Zn6 cluster adsorbed on clean NiAl(110), most stable structure located, not reacted with the substrate | r2SCAN+rVV10 (remark: this method missed its lab check; a larger cell may hold a lower, longer shape) | cluster binding energy per atom vs. separated adatoms on the surface (positive = bound) 0.16 eV | E_(N−1) + E_1 − E_N (adsorbed clusters and isolated adatom) 0.22 eV | energy per atom relative to the bulk metal 0.01 eV | binding energy per atom relative to free atoms (positive = bound) 1.67 eV | fragmentation energy into adsorbed clusters of 4 and 2 atoms 0.60 eV | fragmentation energy into adsorbed clusters of 3 and 3 atoms 0.55 eV
reaction Ru(cyclo[CCHCHCHCH])(Cp)* → Ru(Cp)* + cyclo[CCHCHCHCH]* on Al/Ru-terminated RuAl(110) | r2SCAN+rVV10//rev-vdW-DF2 (remark: this method puts whole depositions too far uphill; an adsorbate's ring lies on the surface, and has nearly left its metal; the slab's lower magnetic state isn't used) | energy of reaction with all species adsorbed separately -0.13 eV
ferroelectric o-phase (Pca21) ZrO2 (001) layer between two grounded Ti-terminated TiC (111) contacts, monodomain film 8 cation layers thick, rock-salt TiC strained into registry with it, atomically sharp interfaces, cubic fluorite taken as zero polarization, layer count starting next to the electrode that P points away from | r2SCAN+rVV10 (remark: not checked against measurements; the film became distorted at an interface) | mean QTAIM charge of the cations in cation plane 7 2.53 e | mean QTAIM charge of the cations in cation plane 8 1.98 e
InAlP2 in space group P-4m2 doped to 1.4×10²¹ cm⁻³ with S on the P sublattice (6.25% of sites), periodically doped ordered alloy, neutral impurities, r2SCAN cell parameters from before doping, excluding SOC | LAK on r2SCAN geometries (remark: not checked against measurements) | doping-induced shift of the lowest level of the split conduction band edge -0.223 eV | spectral weight of the lowest sublevel of the split CBM 38 % | doping-induced energy shift of the second level from the bottom of the split CB edge manifold 0.042 eV | spectral weight of the second-lowest level formed by splitting of the conduction band edge E_c 50 % | 3rd-lowest CBM sublevel shift (doped minus undoped) 0.165 eV | spectral weight of the third-lowest split conduction-band-edge level 11 %
wurtzite BeO (space group P63mc), Mg migration by the vacancy mechanism, path: the lowest for long-range travel within one plane, on Be's site, paired with a vacancy of Be, charge -2 | GGA-PBEsol (remark: a rival form or path lies close; not checked against measurements) | volume of migration, defined as +∂E_m/∂p -0.3 Å3 | rate of change of the diffusion barrier with equibiaxial tensile strain in the (001) plane 33 meV/% | lower limit over orientations of the slope of hopping barrier versus tensile strain, uniaxial loading along [100] -18 meV/% | highest change in migration barrier per unit tensile strain over all orientations, uniaxial stress along [100] 73 meV/%
homogeneous gas reaction SiH2I2 + CF3 → SiHI2 + CHF3 (abstraction route) | PBE0-D3(BJ)//ωB97X-D3(BJ) | enthalpy change from reactants to products at 298 K -80.9 kJ/mol
clean Si(001)-2×1, strained by +1.5% in its plane, neutral P atom on Si's site, 2.44 nm² cell | HSE06-D3(BJ)//r2SCAN+rVV10 (remark: its electronic state is in doubt; its k-points omit Γ, so the gap may be too wide; the reference's carrier lies at the surface, so it depends on that one's depth) | calculated slab band gap including surface states, with P in the sixth atomic layer 0.15 eV | highest occupied level of the slab (with P in the sixth atomic layer, relative to vacuum) -4.89 eV | lowest unoccupied level of the slab (with P in the sixth atomic layer, relative to vacuum) -4.74 eV | calculated gap of the thin slab with its surface states (with P in the ninth atomic layer) 0.14 eV | highest occupied level of the slab (with P in the ninth atomic layer, relative to vacuum) -4.88 eV | lowest unoccupied level of the slab (with P in the ninth atomic layer, relative to vacuum) -4.74 eV
amorphous InGaZnO4 quenched at 3 K/ps, Ga atom (bonded to 4 O at 1.81 to 1.96 Å), pristine, quenched model 6 | r²SCAN (remark: such values missed their lab check; a learned potential made the glass) | nuclear quadrupole coupling constant C_Q of ⁷¹Ga -25.9 MHz | asymmetry parameter η of the electric field gradient tensor 0.46
a-In-Ga-O (cation ratio In:Ga = 3:1), Ga atom (bonded to 5 O; 2.77 Å from the defect) at an O vacancy holding one H (charge -1; as H on metal; the missing O was bonded to 3 In and 1 Ga; nearest metals Ga at 1.7 Å, In at 1.9 Å, In at 2.4 Å, In at 2.5 Å and In at 3.6 Å) | r²SCAN (remark: such values missed their lab check; a learned potential made the glass; it may ionize in a larger cell; metals trap two of the electrons, and in HSE06 such forms are almost never as stable as charge +1) | nuclear quadrupole coupling constant C_Q of ⁷¹Ga 6.1 MHz | asymmetry parameter η of the electric field gradient tensor 0.30
TiO2(110) (rutile, chlorinated, terminal Cl: 2.6 nm⁻², bridging Cl: 2.6 nm⁻²), etch step *TiCl2 + HF(g) → *TiCl2-F + H (on 1 O), where F is shared with Ti (HF splitting its H-F bond), site with one Ti having initial d(Ti–O) = 1.83, 1.84, 1.96, 2.01 Å and d(Ti–Cl) = 2.47, 2.50 Å, cell area 1.15 nm² | r2SCAN+rVV10 (remark: includes the strain of a crowded layer; sensitive to the slab's thickness; the saddle covers only a later part of the step) | ZPVE correction to the activation barrier from the adsorbed state 0.00 eV | zero-point energy correction to the transition-state energy, relative to the separated reactants 0.07 eV
Si0.5Ge0.5(100)-(2×1), with one H on each dimer atom, Si atom (in Cl3Si; bonded to 3 Cl, and to Si of the surface) of the adsorbed product of the step Si-H* + SiCl4 → Si-SiCl3* + HCl, coverage 0.82 per nm² | HSE06 ΔSCF on r2SCAN+rVV10 geometries (remark: its lab check passed, but had no case like this; one random arrangement of the alloy; the product may have lower forms) | E_B(Si 2p3/2) (adsorbate-free surface E_vac = 0, calibrated to one experimental line) 107.05 eV | Si 2p3/2 chemical shift referenced to the substrate's own Si 2p3/2 line 3.05 eV
m-HfO2(010) with TiN(001) top and bottom electrodes and 7.5 additional O atoms per nm², Ti atom (bonded to 4 N at 1.93 to 2.19 Å and 1 C at 2.08 Å; bonded to the added C; 0.3 Å into the electrode from the electrode's outer plane) at C on O's site (1.0 Å outside the electrode's outer plane) in a stack | PBEsol ΔSCF on r2SCAN geometries (remark: atoms' shifts narrowly missed their lab check; one small model of the interface; includes a wider rearrangement of the stack; atoms move off their sites) | Ti 2p core-level shift relative to the same atom in the defect-free structure -0.41 eV | Ti 2p binding-energy shift excluding final-state screening, vs. the same atom with no defect -0.17 eV | ΔE_B^final(Ti 2p), screening term only, vs. the same atom without the defect -0.24 eV
Al7BN8 (space group Cm), Co on Al's site, an ordered alloy, on the 4b site with 4 N neighbours at a mean 1.90 Å | HSE (remark: this method missed its lab check on levels) | no-phonon line energy for electron trapping by the defect in charge state 0 3.10 eV | Franck–Condon shift for electron capture at charge 0 0.66 eV | mean phonon energy of the q → q − 1 electron-capture transition with q = 0 92 meV | Huang–Rhys factor (lower bound) for electron capture in the 0 charge state 7.2 | classical barrier height E_b for radiationless electron capture at defect charge 0 2.25 eV | vertical emission energy for radiative electron capture by the 0 state 2.44 eV
amorphous InGaZnO_x (In/Ga/Zn molar ratio 4/2/3), O atom (bonded to 2 In, 1 Ga and 1 Zn; 3.04 Å from the defect) at an O vacancy (charge 0; the missing O was bonded to 1 In, 1 Ga and 1 Zn; nearest metals Ga at 1.7 Å, Zn at 1.9 Å, In at 2.4 Å, Zn at 3.0 Å and Zn at 3.5 Å) | r²SCAN (remark: not checked against measurements; a learned potential made the glass; with the core hole its sign may differ) | ΔE_B(O 1s, initial state) with respect to the pristine-film O average 0.18 eV | initial-state O 1s core-level shift (CLS) from the same atom's binding energy in the pristine structure -0.01 eV
RuAl(110)/FE-Hf0.5Zr0.5O2(001) (Pca2_1)/RuAl(110) junction at zero bias (short circuit), 8 cation planes thick, ordered alloy, CsCl-type RuAl strained to fit the film, abrupt single-domain model, polarization counted from cubic fluorite, with 1/2 O removed and 1/2 N added for each outermost cation at its top interface, polarized away from the top interface | RPBE on r2SCAN+rVV10 geometries (remark: not checked against measurements) | E_z in the film (+z along the out-of-plane polarization) 0.2 MV/cm
zircon (ZrSiO4), F–vacancy defect pair (F_{O}–Vac_{Si}), charge 0, spin 1/2, about Cs symmetry, nucleus: Zr with 8 O at 2.14 to 2.20 Å, 2.16 Å from the atom with the most spin | PBEsol on HSE06 geometries (remark: the isotropic part lacks core polarization) | anisotropic component (A∥ − A_iso)/2 of the ⁹¹Zr hyperfine tensor -0.54 MHz
pristine (001) facet of C54-type TiSi2, N atom (in C6H18N3Ti; bonded to 2 C and Ti, and to Ti of the surface; one of 2 alike) of reacted TiCp(NMe2)3 (split into C6H18N3Ti (on Si and Ti) and C5H5 (on Ti)), coverage 0.64 × 10¹⁴ cm⁻² | r2SCAN ΔSCF on r2SCAN+rVV10 geometries (remark: not checked against measurements; the thin slab distorts; the surface is metastable, as it has a lower form; other products may be lower) | core-level N 1s binding-energy shift (relative to N bonded to 2 C and Ti in gaseous TiCp(NMe2)3, after adding the adsorbate-free surface's work function) -0.66 eV | initial-state part of the N 1s shift (relative to N bonded to 2 C and Ti in gaseous TiCp(NMe2)3, after adding the adsorbate-free surface's work function) 1.18 eV | final-state (screening) part of the N 1s shift (relative to N bonded to 2 C and Ti in gaseous TiCp(NMe2)3, after adding the adsorbate-free surface's work function) -1.84 eV
m-HfO2, Ca–W defect pair (Ca_{Hf}–W_{Hf}), charge +1, spin 1/2, about C1 symmetry, nucleus: Ca with 7 O at 2.22 to 2.43 Å, part of the defect, 2.27 Å from the atom with the most spin | HSE (remark: this charge is never the stable one) | ⁴³Ca nuclear quadrupole coupling constant -1.73 MHz | η_Q 0.68 | spin density integrated over the atom's Voronoi cell 0.000 electrons | N_d↑ − N_d↓ in the atom's PAW sphere -0.001 electrons
homogeneous gas reaction in which SiH2F2 and AlH3 swap ligands to yield SiH3F and AlH2F | ωB97M-V//ωB97X-D3(BJ) (remark: not checked against measurements) | enthalpy barrier at 298 K with respect to the free reactants on the singlet potential energy surface -11.0 kJ/mol
A-type La2O3, La-site Ni (Ni_{La}), spin-polarized, total moment 3 μB at charge state 0 and 2 μB at charge state -1 | HISS (remark: the carrier changes its orbital on the way; such barriers missed their lab check, and real ones can be far lower) | activation barrier for capture of an electron at charge 0, Marcus model 1.12 eV
Sn–O bond cleavage in Sn(OH)F2-OSn(OH)3 (a cluster model of SnO2) by HF in aqueous solution, 3 added explicit waters, c(etchant) = 1 mol/L, via initial addition of the new group to the metal | r2SCAN-D4/SMD//B3LYP-D4 (remark: this method missed its lab check; includes the metal's uptake of water; the metal may hold too few waters; forms with a further bridge, which can be much lower, were left out) | ΔG_RC relative to isolated reactants (T = 25 °C) -122.4 kJ/mol | ΔG of TS1 for Sn-F bond formation at 25 °C with respect to the separate reactants -83.0 kJ/mol | free energy at 25 °C of the intermediate with the bond unbroken and a new non-aqua ligand on the metal centre, relative to the isolated reactants -171.7 kJ/mol | Gibbs energy at 25 °C of the second transition state, where the tin–oxygen bond breaks, referenced to infinitely separated reactants -106.3 kJ/mol | ΔG of the product complex vs. separated reactants (25 °C) -142.6 kJ/mol
bare Pt(111), ordered monolayer of the alkyne C20H38 (R-C≡CH → RCC* + ½ H2, R = octadecyl), 3.75 molecules per nm², 1 per cell | rev-vdW-DF2 (remark: this kind of calculation missed its lab check; such tilts were far too large) | angle between the chain axis and the surface normal 49 deg
SiO2 on Si(110), O atom (bonded to 1 P at 1.59 Å and 1 Si at 1.60 Å with an angle of 166°; bonded to the added P; 4.0 Å into the amorphous SiO2 from the interface) at a Si dangling bond (backed by three O) with P in place of the Si (charge 0; 4.3 Å into the amorphous SiO2 from the interface) in a stack | HSE06 ΔSCF (remark: atoms' shifts narrowly missed their lab check; one small model of the interface) | O 1s core-level shift relative to the same atom in the defect-free structure 0.02 eV
gaseous RuCl3, name: ruthenium trichloride | G0W0@ωB97X-D3(BJ)//ωB97X-D3(BJ) (remark: not checked against measurements) | binding energy of occupied level 1 counted down from the HOMO, degenerate levels counted once 9.8 eV | binding energy of occupied level 2 counted down from the HOMO, degenerate levels counted once 10.3 eV | binding energy of occupied level 3 counted down from the HOMO, degenerate levels counted once 10.8 eV | binding energy of occupied level 4 counted down from the HOMO, degenerate levels counted once 10.9 eV | binding energy of occupied level 5 counted down from the HOMO, degenerate levels counted once 11.2 eV | binding energy of occupied level 6 counted down from the HOMO, degenerate levels counted once 11.5 eV